DFT results

formula & system & theory & harmonic wavenumber [cm-1] \\
\hline
(NH$_2$ + H)/AlN(10$\bar{1}$0) at full coverage (one NH$_2$ atop each surface Al, one H atop each surface N) & band of the bend of NH bonded to three Al (the higher in wavenumber of 2 such; one mode per cell) at the reacting site before the step N-H* + MoO2Cl2 → N-MoO2Cl* + HCl, 0.9 nm² per periodic cell & rev-vdW-DF2 & 993 \\